Computed values

Q: What does r2SCAN molecular dynamics give for the recoil ejection of Hf from the surface of clean HfN(100) surface (outward normal impulse on the hafnium atom, bound to the surface via 5 nitrogen neighbors and recessed 0.14 Å from the highest atom, recoil energy 10.5 eV, one trajectory in a 0.82 nm² cell at 0 K)?
A: The sphere-integrated magnetic moment on the Hf after 16.08 fs is 0.34 μ_B, the sphere-integrated magnetic moment on the Hf after 32.89 fs is 0.44 μ_B, the sphere-integrated magnetic moment on the Hf after 49.74 fs is 0.40 μ_B, the sphere-integrated magnetic moment on the Hf after 72.19 fs is 0.36 μ_B, the sphere-integrated magnetic moment on the Hf after 103.07 fs is 1.20 μ_B and the sphere-integrated magnetic moment on the Hf after 136.75 fs is 1.27 μ_B.